DFT results

* clean TiN(100), tricarbonyl(trimethylenemethane)ruthenium adsorbed on a full inhibitor layer of trimethoxy(phenyl)silane (bound by SiPh(OMe)3 → SiC8H11O2* + CH3O*; 1.1 per nm²), A = 1.78 nm² per cell: optB88-vdW//r2SCAN+rVV10 (remark: not checked against measurements; the adsorbed precursor has a lower state, perhaps behind a barrier) molecular E_ads, negative for exothermic adsorption -0.95 eV
* amorphous HfO2 with 6.7 OH per nm², carrying the product of O-H* + Ru(C6H6)(chd) → O-Ru(C6H6)(chd·H)*, reaction Ru(C6H6)(chd·H)* + H2 → RuH(C6H6)* + chd·H2, 1.19 nm² cell, gas at 10 Pa: transition-state theory on HSE06-D3(BJ)//r2SCAN+rVV10 (remark: not checked against measurements; a lower path may exist; one patch of a glass that a learned potential made; other bonds change too) Arrhenius activation energy at 250 °C, relative to the adsorbed state 0.65 eV, decadic logarithm of the rate coefficient in s⁻¹ for reaction out of the adsorbed state at 250 °C 4.9, log10 of the backward rate constant (s⁻¹) at 250 °C 9.6, log10 of the reactive uptake coefficient at 250 °C -7.3
* amorphous SiO2 with 4.1 OH per nm², reaction [C6H5O]* + HfCl4 → Cl* + [C6H5O]HfCl3 at a full inhibitor layer of phenol (bound by phenol + OH* → C6H5O* + H2O; 4.1 per nm²), 1.45 nm² cell, gas at 10 Pa: transition-state theory on r2SCAN+rVV10 (remark: not checked against measurements; one patch of a glass that a learned potential made; the slab has a lower form; with estimated vibrations) Arrhenius activation energy at 250 °C, relative to the adsorbed state 2.25 eV, log10 of the attempt frequency for reaction from the adsorbed state in s⁻¹ at 250 °C 11.6, decadic logarithm of the rate coefficient in s⁻¹ for reaction out of the adsorbed state at 250 °C -10.1, log10 of the backward rate constant (s⁻¹) at 250 °C -3.0, log10 of the reactive uptake coefficient at 250 °C -22.4
* bare W(110), reaction HfCp2Me2 → Hf(C5H5)2Me* + Me* (HfCp2Me2 = bis(cyclopentadienyl)dimethylhafnium) at a full inhibitor layer of aniline (bound by aniline → C6H6N* + ½ H2; 2.7 per nm²), 1.48 nm² cell, gas at 10 Pa: transition-state theory on rev-vdW-DF2//r2SCAN+rVV10 (remark: not checked against measurements; from a constrained structure, not a true saddle; its electronic state is in doubt; the final products' energy is unknown; with estimated vibrations) log10 of the net rate per site in s⁻¹ at 150 °C, for this reaction in the absence of competing ones -32.3, log10 of the net rate per site in s⁻¹ at 250 °C, for this reaction in the absence of competing ones -26.9, log10 of the net rate per site in s⁻¹ at 350 °C, for this reaction in the absence of competing ones -23.2
* bare Ru(0001) surface, reaction Hf(NMe2)4 → C8H23HfN4* + H* (by C-H scission; Hf(NMe2)4 = tetrakis(dimethylamido)hafnium) at a full inhibitor layer of (diethylamino)trimethylsilane (bound by SiMe3(NEt2) → SiC7H18N* + ½ H2; 1.9 per nm²), less one molecule per cell,, A = 1.57 nm² per cell: rev-vdW-DF2//r2SCAN+rVV10 (remark: not checked against measurements) E(adsorbed products) − E(separated reactants) -3.29 eV
* bare Cu(111) surface, reaction CoCp(CO)2 → C7H4CoO2* + H* (by C-H scission; CoCp(CO)2 = dicarbonyl(cyclopentadienyl)cobalt), 0.88 nm² slab cell, gas phase at 10 Pa: transition-state theory on optB88-vdW//r2SCAN+rVV10 (remark: r2SCAN+rVV10 missed its lab check on sticking probabilities; a structure isn't fully relaxed; assumes that the H is carried off) log10 of the net rate per site in s⁻¹ at 150 °C, for this reaction in the absence of competing ones -4.5, log10 of the net rate per site in s⁻¹ at 250 °C, for this reaction in the absence of competing ones -3.8, log10 of the net rate per site in s⁻¹ at 350 °C, for this reaction in the absence of competing ones -3.2, log10 of the net rate per site in s⁻¹ at 450 °C, for this reaction in the absence of competing ones -2.8